Simulation summary

- monoclinic CrU<sub>2</sub>S<sub>6</sub> (P2<sub>1</sub>/c): DFT-r2SCAN electrons per atom (filled shells, Cr 3d) 4.8, band centre from the Fermi level (filled shells, Cr 3d) -2.50 eV, electrons per atom (filled shells, U 6d) 2.5, electrons per atom (filled shells, U 5f) 2.8, band centre from the Fermi level (filled shells, U 5f) -1.01 eV, electrons per atom (filled shells, S 3p) 4.4